ZnFeNiO4 (space group No. 74), under biaxial strain of -0.5% in the (100) plane by DFT (PBE) -> d_max from Ni to its first coordination shell 2.085 Å, (100) out-of-plane strain 0.468 %
HfTaNbN3 (space group P21/m) by DFT (PBEsol) -> volume 11 Å³ per atom